DFT results

According to rMS-RPBEl, the Hf-Nb-Mo compound HfNb2Mo in P4/mmm has an atomic volume of 18 Å3/atom.
According to r²SCAN+D4, Na2Bi2O2SSe in P4mm (-0.75% uniaxial strain along [001]) has an E_strain of 0.258 meV/atom and a stress along the uniaxial loading direction (positive for tension) of -0.578 GPa.